Computed values

Calculations on the reaction Mo(NtBu)2(NMe2)* + H2 → MoH(NtBu)(NHtBu)(NMe2)* on wurtzite CoO(0001) with 5.7 bridging OH per nm² (a model of cobalt's native oxide), carrying the product of O-H* + Mo(NtBu)2(NMe2)2 → O-Mo(NtBu)2(NMe2)* + HNMe2 (cell footprint 1.40 nm², gas pressure set to 10 Pa) with transition-state theory on optB88-vdW//r²SCAN+rVV10 (remark: not checked against measurements; the product can fall back, so it assumes a further step that takes 1 s; the reference surface relaxed to a lower form; this method nearly closes the oxide's gap) yield a log10 of the net rate per site in s⁻¹ at 150 °C, ignoring competing reactions of -11.0, a log10 of the net rate per site in s⁻¹ at 250 °C, ignoring competing reactions of -10.8, a log10 of the net rate per site in s⁻¹ at 350 °C, ignoring competing reactions of -10.8 and a log10 of the net rate per site in s⁻¹ at 450 °C, ignoring competing reactions of -10.8.
With transition-state theory on rev-vdW-DF2//r²SCAN+rVV10, we obtain for the reaction O-H* + Ru(EtCp)2 → O-Ru(EtCp)* + EtCpH (Ru(EtCp)2 = bis(ethylcyclopentadienyl)ruthenium) at a full inhibitor layer of aniline (bound by aniline + OH* → C6H6N* + H2O; 3.3 per nm²), less one molecule per cell, on OH-terminated hexagonal La2O3(0001) at a coverage of 10.0 OH nm⁻² (cell footprint 1.20 nm², gas pressure set to 10 Pa) (remark: not checked against measurements; other bonds change too; the slab has a lower form; the surface has many forms, and lower ones may exist; with estimated vibrations) a log10 of the net rate per site in s⁻¹ at 150 °C, ignoring competing reactions of -24.4, a log10 of the net rate per site in s⁻¹ at 250 °C, ignoring competing reactions of -20.1 and a log10 of the net rate per site in s⁻¹ at 350 °C, ignoring competing reactions of -17.1.
Calculations on the reaction C4H9S* + H2 → BuSH + H* at a full inhibitor layer of butanethiol (bound by BuSH + OH* → C4H9S* + H2O; 4.1 per nm²) on amorphous MoO3 with 4.1 OH per nm² (a model of molybdenum's native oxide) (1.46 nm² cell, gas at 10 Pa) with transition-state theory on optB88-vdW//r²SCAN+rVV10 (remark: r2SCAN+rVV10 missed its lab check on layers' densities and losses; a lower path may exist; one patch of a glass that a learned potential made; the loss may only thin the layer) yield a log10 of the net rate per site in s⁻¹ at 150 °C, ignoring competing reactions of -13.7, a log10 of the net rate per site in s⁻¹ at 250 °C, ignoring competing reactions of -10.5, a log10 of the net rate per site in s⁻¹ at 350 °C, ignoring competing reactions of -8.4 and a log10 of the net rate per site in s⁻¹ at 450 °C, ignoring competing reactions of -6.9.
With transition-state theory on rev-vdW-DF2//r²SCAN+rVV10, we obtain for the reaction MoCl5 → MoCl4* + Cl* at a full inhibitor layer of ethanol (bound by EtOH + OH* → C2H5O* + H2O; 3.4 per nm²), less one molecule per cell, on OH-terminated a-WO3 (4.1 OH/nm²) as a model for tungsten native oxide (cell footprint 1.46 nm², gas pressure set to 10 Pa) (remark: not checked against measurements; a lower path may exist; one patch of a glass that a learned potential made; the product can fall back, so it assumes a further step that takes 1 s; the top may be a constrained point on the way into the layer; with estimated vibrations) a log10 of the net rate per site in s⁻¹ at 250 °C, ignoring competing reactions of -5.7, a log10 of the net rate per site in s⁻¹ at 400 °C, ignoring competing reactions of -7.4 and a log10 of the net rate per site in s⁻¹ at 550 °C, ignoring competing reactions of -8.5.
Calculations on the reaction [C5H7N2]* + Ru(tmm)(CO)3 → [C5H7N2]Ru(tmm)(CO)2* + CO (Ru(tmm)(CO)3 = tricarbonyl(trimethylenemethane)ruthenium) at a full inhibitor layer of 1,3-dimethylimidazol-2-ylidene (bound by IMe → C5H7N2* + ½ H2; 3.4 per nm²) on clean Cu(111) (cell footprint 1.48 nm², gas pressure set to 10 Pa) with transition-state theory on optB88-vdW//r²SCAN+rVV10 (remark: not checked against measurements; from a constrained structure, not a true saddle; the final products' energy is unknown; with estimated vibrations) yield a log10 of the net rate per site in s⁻¹ at 150 °C, ignoring competing reactions of -43.4, a log10 of the net rate per site in s⁻¹ at 250 °C, ignoring competing reactions of -35.4 and a log10 of the net rate per site in s⁻¹ at 350 °C, ignoring competing reactions of -29.8.
With transition-state theory on optB88-vdW//r²SCAN+rVV10, we obtain for the reaction RuO4 → RuO3* + O* at a full inhibitor layer of octylphosphonic acid (bound by OctPO3H2 → PC8H18O3* + ½ H2; 5.7 per nm²) on bare Ru(0001) (1.57 nm² cell, gas at 10 Pa) (remark: not checked against measurements; from a constrained structure, not a true saddle; its electronic state is in doubt; the final products' energy is unknown; the top may be a constrained point on the way into the layer; with estimated vibrations) a log10 of the net rate per site in s⁻¹ at 150 °C, ignoring competing reactions of -25.9, a log10 of the net rate per site in s⁻¹ at 250 °C, ignoring competing reactions of -20.8 and a log10 of the net rate per site in s⁻¹ at 350 °C, ignoring competing reactions of -17.3.
Calculations on the reaction MoF6 → MoF4* + F* + F* at a full inhibitor layer of ethanol (bound by EtOH → C2H5O* + ½ H2; 5.9 per nm²) on bare Mo(110) (1.54 nm² cell, gas at 10 Pa) with transition-state theory on rev-vdW-DF2//r²SCAN+rVV10 (remark: not checked against measurements; an upper limit; the adsorbed precursor is ionized, so this holds only at about one per cell; the inhibitors move aside, over an unknown barrier; with estimated vibrations) yield a log10 of the net rate per site in s⁻¹ at 250 °C, ignoring competing reactions of 4.2, a log10 of the net rate per site in s⁻¹ at 400 °C, ignoring competing reactions of 4.1 and a log10 of the net rate per site in s⁻¹ at 550 °C, ignoring competing reactions of 4.1.
With transition-state theory on rev-vdW-DF2//r²SCAN+rVV10, we obtain for the reaction Hf(NMe2)4 → C8H23HfN4* + H* (by C-H scission; Hf(NMe2)4 = tetrakis(dimethylamido)hafnium) at a full inhibitor layer of aniline (bound by aniline → C6H6N* + H*; 3.6 per nm²) on clean CoSi2(111) terminated by a Si-Co-Si trilayer (cell footprint 1.10 nm², gas pressure set to 10 Pa) (remark: not checked against measurements; from a constrained structure, not a true saddle; the final products' energy is unknown; with estimated vibrations) a log10 of the net rate per site in s⁻¹ at 150 °C, ignoring competing reactions of -48.6, a log10 of the net rate per site in s⁻¹ at 250 °C, ignoring competing reactions of -41.0 and a log10 of the net rate per site in s⁻¹ at 350 °C, ignoring competing reactions of -35.8.
With transition-state theory on HSE06-D3(BJ)//r²SCAN+rVV10, we obtain for the reaction O-[C3H9Si]* + Cu(dmap)2 → O-Cu(dmap)* + [C3H9Si]dmap (Cu(dmap)2 = bis(1-dimethylamino-2-propoxo)copper) at a full inhibitor layer of (dimethylamino)trimethylsilane (bound by SiMe3(NMe2) + H* → SiC3H9* + C2H7N; 2.8 per nm²) on amorphous SiO2 film surface with an areal OH density of 4.1/nm² (cell footprint 1.45 nm², gas pressure set to 10 Pa) (remark: not checked against measurements; an unconfirmed saddle; crowded by its periodic images; one patch of a glass that a learned potential made; the slab has a lower form; with estimated vibrations) a log10 of the net rate per site in s⁻¹ at 150 °C, ignoring competing reactions of -27.7, a log10 of the net rate per site in s⁻¹ at 250 °C, ignoring competing reactions of -23.4 and a log10 of the net rate per site in s⁻¹ at 350 °C, ignoring competing reactions of -20.5.
With transition-state theory on r²SCAN+rVV10, we obtain for the reaction N-H* + Ru(acac)2(CO)2 → N-Ru(acac)(CO)2* + Hacac (Ru(acac)2(CO)2 = bis(acetylacetonato)dicarbonylruthenium) on a-Si3N4 surface bearing 4.3 NH2 groups and 4.3 NH groups per nm² (cell footprint 2.33 nm², gas pressure set to 10 Pa) (remark: this method missed its lab check on sticking probabilities; its edge-sharing tetrahedra may be unusually reactive; one patch of a glass that a learned potential made; the saddle may be that of another motion; the slab has a lower form) a log10 of the net rate per site in s⁻¹ at 150 °C, ignoring competing reactions of -10.6, a log10 of the net rate per site in s⁻¹ at 250 °C, ignoring competing reactions of -8.1, a log10 of the net rate per site in s⁻¹ at 350 °C, ignoring competing reactions of -6.9 and a log10 of the net rate per site in s⁻¹ at 450 °C, ignoring competing reactions of -6.3.
Calculations on the reaction [C4H9S]* + Ru(EtCp)2 → EtCp* + [C4H9S]Ru(EtCp) (Ru(EtCp)2 = bis(ethylcyclopentadienyl)ruthenium) at a full inhibitor layer of butanethiol (bound by BuSH → C4H9S* + ½ H2; 7.0 per nm²) on clean Rh(111) (cell footprint 0.99 nm², gas pressure set to 10 Pa) with transition-state theory on optB88-vdW//r²SCAN+rVV10 (remark: not checked against measurements; a structure isn't fully relaxed; a surface atom is drawn up, over an unknown barrier; an inhibitor lifts off the surface, over an unknown barrier; from a constrained structure, not a true saddle; its electronic state is in doubt; r2SCAN+rVV10's magnetism here may be an artefact; the final products' energy is unknown; with estimated vibrations) yield a log10 of the net rate per site in s⁻¹ at 150 °C, ignoring competing reactions of -47.4, a log10 of the net rate per site in s⁻¹ at 250 °C, ignoring competing reactions of -38.6 and a log10 of the net rate per site in s⁻¹ at 350 °C, ignoring competing reactions of -32.6.
With transition-state theory on r²SCAN+rVV10, we obtain for the reaction Mo(PhEt)2 → Mo(PhEt)* + PhEt* (Mo(PhEt)2 = bis(ethylbenzene)molybdenum) on clean Co(0001) (cell footprint 1.47 nm², gas pressure set to 10 Pa) (remark: this method missed its lab check on sticking probabilities; a structure isn't fully relaxed; crowded by its periodic images; from a constrained structure, not a true saddle; the adsorbed molecule has a nearly broken bond; with estimated vibrations) a log10 of the net rate per site in s⁻¹ at 150 °C, ignoring competing reactions of 4.2, a log10 of the net rate per site in s⁻¹ at 250 °C, ignoring competing reactions of 4.1, a log10 of the net rate per site in s⁻¹ at 350 °C, ignoring competing reactions of 4.1 and a log10 of the net rate per site in s⁻¹ at 450 °C, ignoring competing reactions of 4.0.